At the BEEF-vdW level, orthorhombic Cu3Ag2Sn (Amm2, #38) shows a DOS near EF (about ±0.2 eV) of 0.298 states/eV per atom.

According to DFT (r2SCAN), tetragonal Ba2Pb2As2O (I4/mmm, #139) has a DOS near EF (about ±0.2 eV) of 0.105 states/eV per atom.

According to PBE0, Sc4N2Se3 (C2/m) has a calculated minimum vertical band gap of 3.038 eV.

At the PET-OMAD-S (machine-learned potential) level, 15R-silicon carbide (R3m, #160) (-1.6% axial strain in the [1-100] direction) shows a strain energy per atom of 3.615 meV atom⁻¹ and a uniaxial stress σ (positive in tension) of -7.042 GPa.

According to rVV10, monoclinic C5H8F4N2O (C2/c, #15) (+0.75% (001) biaxial strain) has a strain energy per atom of 0.079 meV atom⁻¹ and an average of the two in-plane principal stresses (tension taken as positive) of 0.201 GPa.

At the TM level, PtPd2Ni4 (R3m) (spins ferromagnetic) shows a DOS near EF (about ±0.4 eV) of 1.163 states/eV per atom, a spin polarization near the Fermi level of -61.84 % and a highest spin magnetic moment among all atomic sites of 0.848 μB.

At the PET-MAD-S 1.6+D3(BJ) (machine-learned potential) level, KCN (Cc) (at 1.5 GPa) shows a volume per atom of 20.3 Å^3/atom.

According to DFT-PBEsol, monoclinic Zr2InTe4 (P2/m, #10) (remark: without LO-TO splitting) has a maximum zone-center phonon frequency (no LO-TO splitting) of 229 1/cm.

At the LAK level, monoclinic Y3Al3In2N8 (P2/m, #10) (at the lattice parameters of Y3Sc3In2N8) shows an orientationally averaged effective hole mass (harmonic average) of 0.704 m₀.

At the PET-MAD-S 1.6 (machine-learned potential) level, CrB-type NbB (Cmcm) (+1.5% biaxial strain in the (001) plane) shows a strain energy per atom of 8.717 meV atom⁻¹ and an average of the two in-plane principal stresses (tension taken as positive) of 8.025 GPa.

At the DFT-PBEsol level, hexagonal InGaO3 (P61, #169) (-2% axial strain in the [0001] direction) shows a strain energy per atom of 1.554 meV atom⁻¹ and a uniaxial stress σ (positive in tension) of -1.435 GPa.

According to DFT (r2SCAN), monoclinic indium sulfide (Cm, #8) has an electron band mass of 0.28 m₀.

According to DFT-PBEsol, UFeSn (P-62m) (remark: doubtful) has a DOS near EF (about ±0.2 eV) of 1.489 states/eV per atom, a spin polarization near the Fermi level of 77.97 % and a highest spin magnetic moment among all atomic sites of 1.546 μB.

According to MACE-MPA-0 (machine-learned potential), Pb5S2SeTe2 (I4mm) (+2.4% biaxial strain in the (110) plane, other dimensions held) has a strain energy per atom of 8.510 meV atom⁻¹ and an average of the two in-plane principal stresses (tension taken as positive) of 1.651 GPa.

According to DFT (r2SCAN), monoclinic TiPdAu6 (C2/m, #12) (+2% axial strain along [100] at fixed cross-section) has a DOS near EF (about ±0.2 eV) of 0.570 states/eV per atom and a uniaxial stress σ (positive in tension) of 3.823 GPa.

According to hybrid DFT (HSE06), tetragonal TaNiGa2 (P4/mmm, #123) has a calculated bandgap energy of 0.00 eV.